Simulation summary

6-atom Sn nanocluster on bare Si-Co-Si-terminated CoSi2(111), most stable structure located, not reacted with the substrate / r2SCAN+rVV10 (remark: this method missed its lab check; a larger cell may hold a lower, longer shape) / binding energy per atom against isolated adatoms (positive if bound): -0.52 eV / energy to detach one atom as an isolated adatom: -0.64 eV / binding energy per atom against free atoms (positive if bound): 4.10 eV / energy to split into adsorbed clusters of 4 and 2 atoms: 0.28 eV / energy to split into adsorbed clusters of 3 and 3 atoms: 0.07 eV